The complex formed by two interstitial carbon atoms in ruthenium (Ru) (P6₃/mmc) (96-site cell, pair separation 2.75 Å, 2 common host neighbours, 6 Ru neighbours for each C) was studied in DFT-r2SCAN (remark: not checked against measurements; may not be converged with the cell's size), where its Eb (positive if bound) equals -0.331 eV.
An O atom (bonded to 2 In and 2 Ga at 1.88 to 2.40 Å) in In-Ga-O in the amorphous phase (In:Ga at. ratio 1:1) (pristine structure from quench run 4) was studied in HSE06 on r2SCAN geometries (remark: such values missed their lab check; a learned potential made the glass), where its ¹⁷O C_Q equals -2.11 MHz.
A Ga atom (bonded to 4 O; 3.89 Å from the defect) at an O vacancy holding one H (charge -1; as H on metal; the missing O was bonded to 1 Ga and 3 Zn; nearest metals Zn at 2.0 Å, Ga at 2.2 Å, Zn at 2.5 Å, Zn at 2.5 Å and Zn at 2.7 Å) in InGaZnO₄ in a low-density amorphous state at 5.53 g/cm³ was studied in HSE06 on r2SCAN geometries (remark: such values missed their lab check; a learned potential made the glass; it may ionize in a larger cell; metals trap two of the electrons, and in HSE06 such forms are almost never as stable as charge +1), where its ⁷¹Ga quadrupole coupling C_Q (eQV_zz/h) equals 12.9 MHz.
Within harmonic transition-state theory on r2SCAN+rVV10//rev-vdW-DF2, the reaction Mo((CH3)3CNH)(NH3)* → Mo((CH3)3CN)(NH3)* + H* on Mo/N-terminated β-Mo2N(001) (remark: the same calculation in rev-vdW-DF2 missed its lab check on barriers; the program warned about an electronic state; the barrier may be too low, as DFT didn't follow the whole path) is found to have a log10 of the rate constant of the forward reaction in s⁻¹ at 200 °C of 3.0, a log10 of the rate constant of the forward reaction in s⁻¹ at 300 °C of 4.8, a log10 of the rate constant of the forward reaction in s⁻¹ at 400 °C of 6.1 and a 300 °C reverse rate constant per site at unit coverages, log10(k/s⁻¹) of 1.0.
Within DFT-HSE06, a-Al₂O₃/a-InGaZnO₄ interface with a nearby oxygen vacancy (4.3 Å from interface 1 in a-Al₂O₃, coordinated by 4 Al) (remark: one site in one model) is found to have an integrated spin density in charge state +1 of 1 Bohr magnetons, a minimum aluminum–aluminum separation across the vacancy in the +1 charge state of 2.91 angstrom and a largest Hirshfeld-projected spin on any one atom, an Al atom, charge state +1 of 0.22 Bohr magnetons.
Within DFT-HSE06, In_Mo in free-standing monolayer 2H-MoS₂ (remark: such values missed their lab check) is found to have a (2-/-) CTL above the VBM of 2.30 eV, a (2-/-) CTL below the CBM of -0.08 eV and an ε(-1/-2) − E_vac of -4.08 eV.
thermal atomic layer deposition of IrSi from sequential Ir(CH₂CHCH₂)₃ and Si₂H₆ pulses on the silicon-terminated IrSi(011) surface (lattice parameters b < a < c) (doses: 10 Pa for 2 s then 100 Pa for 10 s, with 5 s purges) was studied in a mean-field microkinetic model on rev-vdW-DF2 (worse than guessing on published processes) (remark: this model missed its lab check; growth from the precursor alone may be false; the model has no sink for the precursor's carbon, so any that stays limits growth; self-limited growth, off the film's composition, with solid SiC favoured), where its net Ir loading per cycle at T = 200 °C equals 0.24 atoms/nm² and its net Si loading per cycle at T = 200 °C equals 0.40 atoms/nm².
CH₃CO(a) → CH₃(a) + CO(a) on the molybdenum (111) surface was studied in RPBE//rev-vdW-DF2 (remark: not checked against measurements), where its ΔE of reaction with adsorbates at infinite separation equals -0.28 eV.
Within r2SCAN on r2SCAN+rVV10 geometries, a free-standing (011) slab of monoclinic (P21/c) ZrO₂ with 7 cation layers (pristine surface) (remark: not checked against measurements) is found to have a surface energy (mean of both faces) of 1.7 J/m2, an energy with respect to the bulk monoclinic (P21/c) phase of 583.8 meV per cation and an absolute vacuum-level difference between the two surfaces of 0.39 eV.
Within transition-state theory on HSE06-D3(BJ)//r2SCAN+rVV10, the reaction [C6H5O3P]H* + MoCl5 → [C6H5O3P]MoCl4* + HCl at a full inhibitor layer of phenylphosphonic acid (bound by PhPO3H2 + OH* → PC6H6O3* + H2O; 3.4 per nm²) on OH-terminated amorphous SiO₂ (4.1 OH nm⁻²) (lateral cell area 1.45 nm², under 10 Pa of gas) (remark: not checked against measurements; from a constrained structure, not a true saddle; one patch of a glass that a learned potential made; the products lie above the transition state; the slab has a lower form; with estimated vibrations) is found to have an Arrhenius Ea of the reaction from the adsorbed state at 400 °C of 0.76 eV, a base-10 logarithm of the unimolecular rate constant from the adsorbed state in s⁻¹ at 400 °C of 6.5 and a decadic logarithm of the reaction probability per incident molecule at 400 °C of -7.5.
Within DFT (LDA), HfO₂ (Pca2₁) ((011)-oriented film, ε = +1% (biaxial), monodomain, x1 along the long cell axis, x3 along P referenced to fluorite) (remark: not checked against measurements) is found to have an elastic modulus C44 of 96 GPa, an elastic modulus C55 of 96 GPa and an elastic modulus C66 of 139 GPa.
The (111) coherent twin boundary in palladium (Pd) (Fm3̄m) (ε∥ = +2% (biaxial, in-plane, tension positive)) was studied in LDA on r2SCAN geometries (remark: not checked against measurements), where its fault energy per unit area equals 98.4 mJ/m².